Calculated properties

Calculations on Au4CuIn2Sn (Pmm2) (at 4 GPa) with PBEsol yield a density of states within about 0.2 eV of the Fermi level of 0.334 states/eV per atom.
With PBE, we obtain for Fe2MnNi (P3m1) a density of states within about 0.2 eV of the Fermi level of 1.301 states/eV per atom, a mean Fermi velocity of 2.522 10⁵ m/s, a spin polarisation near the Fermi level of -7.78 %, a largest spin moment on one atom of 2.016 μB, a Drude plasma energy (mean over directions) of 4.943 eV and a Drude plasma energy (in the basal plane) of 5.335 eV.
With PBEsol, we obtain for TaWTe4 (P-6m2) a density of states within about 0.2 eV of the Fermi level of 0.524 states/eV per atom.
With r2SCAN, we obtain for CaGa2 (P63/mmc) (at 2 GPa) a density of states within about 0.2 eV of the Fermi level of 0.084 states/eV per atom.